Computed values

## pristine NiSi(010) in the Pnma setting with b as the smallest lattice parameter, C atom (bonded to 3 C and Ru) of intact adsorbed Ru(EtCp)2, adsorbed at a surface density of 0.44 × 10¹⁴ per cm²
PBEsol ΔSCF on r²SCAN+rVV10 geometries results
remark: not checked against measurements; the thin slab distorts; the surface is metastable, as it has a lower form; partly dissociated, with a bond stretched by over 18%
core-level C 1s binding-energy shift (relative to C bonded to 3 C and Ru in gaseous Ru(EtCp)2, after adding the adsorbate-free surface's work function): -0.54 eV

## gas-phase ligand-exchange reaction BBr2CH3 + Al(CH3)3 → BBr(CH3)2 + Al(CH3)2Br
CCSD(T)//ωB97X-D3(BJ) results
remark: not checked against measurements
enthalpy change of the reaction at 298 K: -106.8 kJ/mol

## InGaZnO4:Sb (R3m) at a doping concentration of 4.9×10²⁰ cm⁻³ (4% of Zn replaced), ordered uncharged dopants of point symmetry m, crystal with separate gallium and zinc layers, r2SCAN-optimized lattice of the undoped material, spin-orbit effects ignored
r2SCAN results
remark: not checked against measurements
Fermi energy measured from the bottom of the conduction band for rigid filling of the undoped host bands with as many electrons: 0.788 eV
rigid-band density of states at the Fermi level of the undoped host at the same electron concentration: 1.1e+21 per eV per cm³

## ZnGaInO4 (P2/m), Li_Zn-Al_Zn, Ga and Zn ordered in rows, charge +1, spin 1/2, about C1 symmetry, nucleus: O with 2 Ga at 1.85 to 2.12 Å and 2 Zn at 2.06 to 2.08 Å, 2.6 Å from the atom with the most spin
DD-PBE0 on HSE06 geometries results
Fermi contact hyperfine coupling a_iso of ¹⁷O: -9.44 MHz
uniaxial hyperfine constant b of the oxygen-17 nucleus (A∥ = a + 2b): -13.5 MHz
e²qQ/h for ¹⁷O: -3.20 MHz
spin-up minus spin-down electron count in the atom's Voronoi cell: 0.074 electrons

## amorphous In-Ga-Zn oxide (In:Ga:Zn = 1:2:1), O atom (neighbours Ga at 1.84 Å (which has 3 O), Ga at 1.88 Å (5 O), Zn at 2.01 Å (4 O), Zn at 2.49 Å (5 O); 4.88 Å from the defect) at an O vacancy holding one H (charge 0; as H on metal; the missing O was bonded to 1 In and 2 Ga; nearest metals Ga at 1.8 Å, Ga at 2.3 Å, Ga at 3.1 Å, In at 3.4 Å and Ga at 3.5 Å)
HSE06 on r²SCAN geometries results
remark: a learned potential made the glass; this form is never the stable one in HSE06
s-like net spin within the atom's PAW radius: 0.010 electrons
p-projected spin density integrated over the atomic PAW sphere: 0.070 electrons

## reaction MoO2(acac)2* → MoO2(CH3C(O)CC(CH3)O)(acac)* + H* on Mo(110) precovered with 9.1 O per nm², 1.75 nm² cell, acac: acetylacetonate
rev-vdW-DF2 results
remark: this method missed its lab check on clean surfaces' barriers; the barrier may be too high, as the path starts above the reactants' lowest state
forward barrier Ea,fwd, referenced to the adsorbed reactant: 1.23 eV
transition-state energy relative to the gas-phase reactant: -3.88 eV
coverage-induced shift of the transition-state energy from its clean-surface value, both relative to the gas phase: 1.53 eV

## H-terminated (111) face of diamond, one H on every top C atom, ordered monolayer of the alkene C20H40 (C-H* + R-CH=CH2 → C-CH2CH2R*, R = octadecyl)
r²SCAN+rVV10 on rev-vdW-DF2 geometries results
remark: this kind of calculation missed its lab check
surface density that minimises the energy per adsorbed molecule (3.65, 4.56 and 5.21 compared): 4.56 molecules/nm²

## gaseous Ni(EtCp)H, name: (ethylcyclopentadienyl)hydridonickel
CCSD(T)//ωB97X-D3(BJ) results
remark: not checked against measurements; an electronic state is unsure
VEA: 1.14 eV

## bond scission step Si(CH3)2(OC(CF3)(CHC(CF3)(O)))(ad) → Si(CH3)(OC(CF3)(CHC(CF3)(O)))(ad) + CH3(ad) at the (111) face of Cu
harmonic transition-state theory on rev-vdW-DF2 results
remark: this method missed its lab check on barriers
decadic logarithm of the forward rate coefficient in s⁻¹ at 200 °C: 2.1
decadic logarithm of the forward rate coefficient in s⁻¹ at 300 °C: 4.0
decadic logarithm of the forward rate coefficient in s⁻¹ at 400 °C: 5.3
log10 of the backward rate constant in site⁻¹ s⁻¹ at 300 °C and unit coverages: 9.8

## α-Al2O3 (R-3c), Hf on Al's site next to interstitial H, net spin 0 μB at charge +2 and 1 μB at charge +1, in a metastable form at charge +1
HSE06 results
remark: one charge is never the lowest (negative U); the pair isn't bound at some charges
generalized coordinate change ΔQ, charge states +2/+1: 1.22 amu^½ Å
largest atomic displacement between the +2 and +1 charge states: 0.10 Å

## monoclinic HfO2, W_Hf-Al_Hf, charge -2, spin 3/2, about C1 symmetry, nucleus: O with 3 Hf at 2.14 to 2.27 Å and 1 W at 2.20 Å, 2.2 Å from the atom with the most spin
r²SCAN on HSE06 geometries results
remark: in a test radical the isotropic part was over 25% off the all-electron value
Fermi contact hyperfine coupling a_iso of ¹⁷O: -5.41 MHz
uniaxial hyperfine constant b of the oxygen-17 nucleus (A∥ = a + 2b): 1.56 MHz

## gas-phase ligand-exchange reaction PtF6 + SiH2Cl2 → PtClF5 + SiH2ClF
transition-state theory with Eckart tunneling on r²SCAN-D4//ωB97X-D3(BJ) results
remark: not checked against measurements; in ωB97M-V at 300 °C it's limited by collisions, so only an upper bound; a lower saddle may exist; overstated, as the saddle lies below the reactants; strong spin-orbit coupling is left out
base-10 logarithm of the limiting high-pressure rate constant k∞ in cm³ molecule⁻¹ s⁻¹ at 100 °C: -13.9
base-10 logarithm of the limiting high-pressure rate constant k∞ in cm³ molecule⁻¹ s⁻¹ at 200 °C: -13.8
base-10 logarithm of the limiting high-pressure rate constant k∞ in cm³ molecule⁻¹ s⁻¹ at 300 °C: -13.7
base-10 logarithm of the limiting high-pressure rate constant k∞ in cm³ molecule⁻¹ s⁻¹ at 400 °C: -13.7